cubic YGG (space group Ia-3d), neutral Va_Ga, Wyckoff 24d, x = 0.38, y = 0, z = 0.25, gallium-rich growth by r2SCAN → E_f (unrelaxed) 10.01 eV, ΔM_tot 1 μB
beta-gallium sesquiselenide (space group Cc), (010) surface plane, Se-terminated, with GaSe beneath, from the bulk band edges by HSE06 → electron affinity χ 3.83 eV
trigonal mercury dibromide (space group P-3m1) by r²SCAN+rVV10 → overall nucleus-to-nucleus thickness of the 2D sheet 3.20 Å, relaxation strain of the exfoliated layer -0.2 %, centre-to-centre layer separation in the crystal 6.24 Å, minimum interatomic separation between neighbouring layers 3.84 Å
orthorhombic CsHoCdTe₃ (space group Cmcm), Ba_Cs by r²SCAN+rVV10 with HSE06 band edges → emission linewidth at 300 K for hole capture by the -1 charge state 0.43 eV
orthorhombic KNaS (space group Pnma), Sr_K by HSE06 (remark: further charges may be stable) → charge-state transition level (+1/0) referenced to the VBM 3.54 eV, charge-state transition level (+1/0) under the CBM 0.07 eV
rhombohedral Ca₂Hf₇O₁₆ (space group R-3), (01-12) surface plane, O-terminated, with O and Hf beneath, from the bulk band edges by r2SCAN → electron affinity χ 1.46 eV
La3BiAsO (space group P21/m), (100) surface, ending in La over As by r²SCAN+rVV10 → change in distance of the outermost La atoms from the slab midplane on relaxation -0.10 Å
Zn₀.₁₂₅Ni₀.₈₇₅TiO₃ (space group R-3), substitutionally disordered alloy by HSE06 → theoretical energy band gap 4.27 eV
tetragonal Ti₂OF₅ (space group I4/mmm) by r2SCAN → ΔEf -3.61 eV per atom
cubic La₃YO₆ (space group Ia-3), La_Y, growth conditions most conducive to defect formation by r²SCAN with HSE06 band edges (remark: Its formation energy is below zero at every Fermi level, so either the crystal takes up this defect in bulk, or a competing phase that would limit it isn't listed) → E_f(q = 0, EF = E_VBM) -0.21 eV
orthorhombic Zr₃IrS (space group Cmcm), (001) surface plane, terminated by half a plane of S, with Zr beneath by r2SCAN → azimuthally averaged tensile surface stress 1.6 N/m
tetragonal CuZn₂GaTe₄ (space group I-42m), (001) surface plane, terminated by half a plane of Zn, with 2 Te beneath, from the bulk band edges by r²SCAN+rVV10 → electron affinity χ 3.59 eV